DFT results

Task: estimate the DFT (r2SCAN) result for Ga₉Mg₂Zn (P4/mmm, tetragonal).
Answer: calculated E_gap 0.00 eV

Q: What does r2SCAN+rVV10 give for Na2Sr3PaS6 (C2/m)?
A: The electron effective mass for density of states calculations is 0.68 m0, the 300 K effective density of conduction-band states N_C is 1.4e+19 cm^-3, the separation between the lowest conduction band and the next one of the same spin is 0.20 eV, the energy separation to the opposite-spin conduction band minimum is 0.14 eV, the valence-band density-of-states effective mass is 15 m0 and the effective density of states for holes at T = 300 K is 1.4e+21 cm^-3.

Task: estimate the DFT (r2SCAN) result for GaNb₅Sn₂ (I4/mcm, tetragonal).
Answer: Nb 4d PDOS at E_F (states/eV/Nb atom) 0.75, Ga 4s PDOS at E_F (states/eV/Ga atom) 0.013, Ga 4p PDOS at E_F (states/eV/Ga atom) 0.14, Sn 5s PDOS at E_F (states/eV/Sn atom) 0.016 and Sn 5p PDOS at E_F (states/eV/Sn atom) 0.12

Q: What does r2SCAN+U give for Co₂O₆Sr₃ (C2, monoclinic)?
A: The mean Bader effective charge Q_B of Sr is 1.59 e, the mean Bader effective charge Q_B of Co is 1.47 e and the mean Bader effective charge Q_B of O is -1.28 e.